First-principles data

Compound  Space group  Theory  Result
Mo2Ga2C  P63/mmc, hexagonal  r²SCAN  plasma frequency ωp 3.6 eV; Fermi-surface rms of the electron group velocity 0.45 ×10⁶ m/s; DOS at EF summed over both spin channels 0.35 per eV per atom; electron-phonon coupling strength 0.30; transport e-ph coupling strength (λtr) 0.34; λtr-weighted median phonon energy 23 meV
ZrPtAl  P-62m, hexagonal  r²SCAN  plasma frequency ωp 3.3 eV; Fermi-surface rms of the electron group velocity 0.35 ×10⁶ m/s; DOS at EF summed over both spin channels 0.60 per eV per atom; electron-phonon coupling strength 0.55; transport e-ph coupling strength (λtr) 0.56; λtr-weighted median phonon energy 13 meV
NdAuIn  P-62m, hexagonal  r²SCAN  plasma frequency ωp 3.2 eV; Fermi-surface rms of the electron group velocity 0.46 ×10⁶ m/s; DOS at EF summed over both spin channels 0.44 per eV per atom; electron-phonon coupling strength 0.33; transport e-ph coupling strength (λtr) 0.39; λtr-weighted median phonon energy 8.7 meV
TiFePt2  I4/mmm  PBEsol  Drude plasma energy ħω_p in the majority-spin channel 3.3 eV; majority-spin DOS at EF 0.22 per eV per atom; EPC constant λ (majority spin) 0.17; majority-spin transport electron-phonon coupling constant 0.20; plasma frequency of the minority-spin carriers 3.6 eV; density of states at the Fermi energy in the minority spin channel 0.36 per eV per atom
D03-ordered Fe3Co  -  PBEsol  Drude plasma energy ħω_p in the majority-spin channel 4.4 eV; majority-spin DOS at EF 0.40 per eV per atom; EPC constant λ (majority spin) 0.11; majority-spin transport electron-phonon coupling constant 0.12; plasma frequency of the minority-spin carriers 2.6 eV; density of states at the Fermi energy in the minority spin channel 0.47 per eV per atom
YB  R-3m  r²SCAN  plasma energy ħω_p along a 4.5 eV; c-axis plasma frequency 3.3 eV
Pd3Te2  Cmcm, orthorhombic  r²SCAN  plasma frequency ωp 4.8 eV; Fermi-surface rms of the electron group velocity 0.58 ×10⁶ m/s; DOS at EF summed over both spin channels 0.52 per eV per atom; electron-phonon coupling strength 0.74; transport e-ph coupling strength (λtr) 0.76; λtr-weighted median phonon energy 8.8 meV
BaCuSn2  Cmcm, orthorhombic  PBEsol with spin–orbit coupling  plasma energy ħω_p along a 4.2 eV; b-axis plasma energy 2.5 eV; c-axis plasma frequency 4.5 eV
HoAl2  Fd-3m  r²SCAN  plasma frequency ωp 3.8 eV; Fermi-surface rms of the electron group velocity 0.41 ×10⁶ m/s; DOS at EF summed over both spin channels 0.65 per eV per atom; electron-phonon coupling strength 0.43; transport e-ph coupling strength (λtr) 0.44; λtr-weighted median phonon energy 22 meV
Mg4RhPtSi2  P-6m2, hexagonal  PBEsol with spin–orbit coupling  plasma frequency ωp 4.8 eV; Fermi-surface rms of the electron group velocity 0.91 ×10⁶ m/s; DOS at EF summed over both spin channels 0.17 per eV per atom; electron-phonon coupling strength 0.17; transport e-ph coupling strength (λtr) 0.17; λtr-weighted median phonon energy 20 meV
YPt2B2C  I4/mmm, tetragonal  r²SCAN  plasma energy ħω_p along a 5.1 eV; c-axis plasma frequency 5.6 eV
Sn3Ge  P-4m2, tetragonal  PBEsol with spin–orbit coupling  plasma frequency ωp 1.5 eV; Fermi-surface rms of the electron group velocity 0.62 ×10⁶ m/s; electron–phonon coupling-weighted log-average phonon energy ħω_log 10 meV; ħω̄_2 17 meV; λ⟨ω²⟩ 15 meV²; phonon energy at 50% of the integrated e-ph coupling strength λ 15 meV
LaIrIn5  P4/mmm, tetragonal  PBEsol with spin–orbit coupling  plasma energy ħω_p along a 4.8 eV; c-axis plasma frequency 3.7 eV
CaZnSi  P63/mmc  r²SCAN  plasma frequency ωp 1.5 eV; Fermi-surface rms of the electron group velocity 0.34 ×10⁶ m/s; DOS at EF summed over both spin channels 0.15 per eV per atom; electron-phonon coupling strength 0.14; transport e-ph coupling strength (λtr) 0.20; λtr-weighted median phonon energy 20 meV
DyRuAsO  P4/nmm, tetragonal  r²SCAN  plasma frequency ωp 2.8 eV; Fermi-surface rms of the electron group velocity 0.46 ×10⁶ m/s; DOS at EF summed over both spin channels 0.23 per eV per atom; electron-phonon coupling strength 0.21; transport e-ph coupling strength (λtr) 0.20; λtr-weighted median phonon energy 18 meV
Sc3GeS2  Immm  r²SCAN  plasma frequency ωp 4.1 eV; Fermi-surface rms of the electron group velocity 0.66 ×10⁶ m/s; electron–phonon coupling-weighted log-average phonon energy ħω_log 25 meV; ħω̄_2 28 meV; λ⟨ω²⟩ 180 meV²; phonon energy at 50% of the integrated e-ph coupling strength λ 28 meV